formula & functional & DFT band gap change on transformation to the α-NaFeO2-type structure [eV] & V(α-NaFeO2 type)/V(original phase) − 1 [%] \\
\hline
chalcopyrite ZnSnAs2 & the relaxation of a second structure type (r2SCAN) & -0.33 & -18.1 \\